Calculated properties

* trigonal MoV2O6 in P-31m, (0001) plane strained biaxially by +1.2%: r²SCAN lattice parameter along the a axis 4.920 angstrom, unit cell dimension c 4.384 angstrom, density 5.310 g/cc, mean nearest-neighbor separation 1.964 angstrom, shortest Mo–neighbor distance in the first coordination shell 1.974 angstrom, maximum distance from Mo to its first-shell neighbors 1.974 angstrom